DFT results

Within DFT-r2SCAN, a neutral Sr vacancy in SrAu4Sb in F-43m (24-atom cell) is found to have a mean radial displacement of the defect's first coordination shell (positive outward) of -0.146 angstrom and a max. displacement of host atoms of 0.403 angstrom.
Within WC, an antimony dopant on a silicon site in orthorhombic copper zinc silicon sulfide (1 in every 4 substituted) (remark: doubtful: it includes the strain energy of another functional's geometry) is found to have a ΔE_sub of 2.58 eV.
KNa2VO4 in I-42m was studied in r2SCAN+rVV10 (remark: doubtful), where its directional harmonic mean hole mass ⟨1/mh*⟩⁻¹ equals 3.499 m0.
Ag7Au2Cu in Pm was studied in r2SCAN+SOC, where its DOS within ~0.4 eV of EF equals 0.249 states/eV per atom.
Within r2SCAN+D3(BJ), monoclinic TeS in C2 is found to have an average distance between S and its 2 nearest neighbours of 2.460 angstrom and an average distance between Te and its 2 nearest neighbours of 2.460 angstrom.
Within rev-vdW-DF2, rhombohedral YSc₂Pd₄In in R3̄m is found to have a DOS within ~0.4 eV of EF of 0.606 states/eV per atom.
Within DFT-r2SCAN, H substituting for O in anatase TiO2 in I41/amd (12.5% H) is found to have a lattice constant a of 3.795 angstrom, a unit-cell edge length c of 9.539 angstrom, an average bond length at the dopant site (3 nearest neighbors) of 2.012 angstrom and a change in average atomic volume of 0.429 %.
A (001) slab of orthorhombic Pt₄In in Imma (t_film = 20.8 Å) was studied in SOGGA (remark: doubtful: it includes the strain energy of another functional's geometry), where its γ_surf equals 2.01 J m⁻².
Within GAM, rhombohedral MgSc₂Pd₄Sn in R3̄m is found to have a DOS within ~0.4 eV of EF of 0.487 states/eV per atom.
Within DFT-HSE06, Zn substituting for Li in Li3LaNb4O12 in Im-3 (1 in 6) is found to have a DOS within ~0.4 eV of EF of 0.190 states/eV per atom.
Within DFT-PBEsol, the (001) surface of Ni8Al in I4/mmm (5.2 Å film) is found to have a total magnetic moment per atom of 0.45 Bohr magnetons per atom.
Within DFT (LDA), a (101) slab of tetragonal Mg₄Pd₅Bi in P4/mmm (t_film = 9.5 Å) is found to have a workfunction of 3.71 eV.
Within DFT-HSE06, a neutral Ga vacancy (site 1 of 3) in Mg2PdGa8 in P4/mmm (33-atom cell) (remark: doubtful: a reported test of magnetic order or of stability may not show what is said of it) is found to have a DOS within ~0.4 eV of EF of 0.260 states/eV per atom.
A 2D slab of monoclinic CrMnSe₄ in P2/m (2 layers thick) was studied in DFT (LDA), where its total magnetic moment per atom equals 0.85 Bohr magnetons per atom.
Within r2SCAN+D3(BJ)+SOC, D024 ZrPt₃ in P6₃/mmc is found to have a DOS within ~0.4 eV of EF of 0.211 states/eV per atom.
Within DFT-PBEsol, the (001) surface of CsAuTeSe2 in C2/c (10.9 Å film) is found to have a γ_surf of 0.13 J m⁻².
Within SOGGA, monoclinic HgPb₂Br₄ in C2/m is found to have a one-third of the trace of the high-frequency dielectric tensor of 5.054 and a direction-averaged n(0) of 2.248.
Within DFT-HSE06, Ti8CuNi2Pt in I4/mmm is found to have a calculated band gap of 0.00 eV.
A (0001) slab of hexagonal NbIr₃ in P6₃/mmc (t_film = 8.9 Å) was studied in PET-OMat-S (machine-learned potential), where its γ_surf equals 2.38 J m⁻².
Within DFT-PBEsol, a beryllium dopant on an indium site in delafossite copper indium oxide (1 in every 7 substituted) is found to have a maximum local spin moment of 0.142 μB.
monoclinic ZnCd₂Hg₂Se₂Te₃ in Cm was studied in DFT-r2SCAN, where its conduction-band effective mass equals 0.04 m0.
Within DFT-HSE06, an indium dopant on a strontium site in orthorhombic strontium orthostannate (Sr₂SnO₄) in Cmce (1 in every 8 substituted) is found to have a lattice constant a of 5.736 angstrom, a b-axis lattice constant of 12.48 angstrom, a unit-cell edge length c of 5.808 angstrom and a change in average atomic volume of 0.231 %.
Within DD-r2SCANH, O1-nickel dioxide is found to have a calculated largest spacing between adjacent energy levels near the Fermi level of 1.972 eV and a calculated energy gap between occupied and unoccupied states of 1.972 eV.
Ba3Fe2O8 in R-3m was studied in MS-B86bl, where its total magnetic moment per atom equals 0.46 Bohr magnetons per atom.